C32H36N2 [P-1]
functional: hybrid DFT (HSE06)
calculated band gap E_g: 2.13 eV

Li2TlTmCl6 [R-3]
functional: hybrid DFT (HSE06)
remark: 4f levels left out
calculated band gap E_g: 5.59 eV

RbZnCrCl6 [P312]
functional: hybrid DFT (HSE06)
calculated band gap E_g: 4.16 eV

Mo2As3P [Cm]
functional: hybrid DFT (HSE06)
calculated band gap E_g: 0.00 eV

RaPb4S5 [Immm]
functional: hybrid DFT (HSE06)
calculated band gap E_g: 1.58 eV

SrLaCuSe3 [P2_1/m]
functional: r²SCAN+rVV10
calculated band gap E_g: 0.85 eV

Sr2CaRuO6 [I4/m]
functional: hybrid DFT (HSE06)
calculated band gap E_g: 0.88 eV

Sc2PoS2 [Immm]
functional: r²SCAN+rVV10
calculated band gap E_g: 0.64 eV

(NH4)2Mg(SO4)2·6H2O [P21/c]
functional: hybrid DFT (HSE06)
calculated band gap E_g: 7.28 eV

PbSnF6 [R-3]
functional: DFT (r2SCAN)
calculated band gap E_g: 5.04 eV

Y2NiRhGa4 [Amm2]
functional: DFT (r2SCAN)
calculated band gap E_g: 0.00 eV

Li5YS4 [Immm]
functional: hybrid DFT (HSE06)
calculated band gap E_g: 3.40 eV

Ba(O2)F3 [P-1]
functional: hybrid DFT (HSE06)
calculated band gap E_g: 2.68 eV

C12H12CoN10O2 [Aea2]
functional: hybrid DFT (HSE06)
calculated band gap E_g: 3.87 eV

Gd4B4O11F2 [C2/c]
functional: DFT (r2SCAN)
calculated band gap E_g: 4.64 eV

C4H10N3O5P [P-1]
functional: hybrid DFT (HSE06)
calculated band gap E_g: 4.18 eV

Zr2Co3Ni4 [Fmmm]
functional: DFT (r2SCAN)
calculated band gap E_g: 0.00 eV

Ag3PuBr2F6 [C2/m]
functional: hybrid DFT (HSE06)
calculated band gap E_g: 0.58 eV

EuRu2As2 [I4/mmm]
functional: hybrid DFT (HSE06)
calculated band gap E_g: 0.00 eV

Rb2KScBr6 [C2/m]
functional: hybrid DFT (HSE06)
calculated band gap E_g: 4.77 eV

TiNiPd [C2/m]
functional: DFT (r2SCAN)
calculated band gap E_g: 0.00 eV

PKU-5 (Al4B6O15)
functional: GW (G0W0@r²SCAN)
calculated band gap E_g: 9.35 eV

BaHf(PO4)2 [P-3]
functional: hybrid DFT (HSE06)
calculated band gap E_g: 6.94 eV

LiCd4F10 [C2/m]
functional: DFT (r2SCAN)
calculated band gap E_g: 1.75 eV